## aluminum nitride, Be substitutional on Al next to a Si substitutional on Al, charge +1, spin 1/2, about Cs symmetry, nucleus: N with 4 Al at 1.89 to 1.90 Å, 2.89 Å from the atom with the most spin, mean of 2 alike
HSE06 hybrid DFT results
principal ¹⁴N hyperfine value (smallest in size): 1.00 MHz
principal ¹⁴N hyperfine value (middle in size): 1.04 MHz
principal ¹⁴N hyperfine value (largest in size): 8.46 MHz
core-polarization part of the isotropic ¹⁴N hyperfine coupling: -2.31 MHz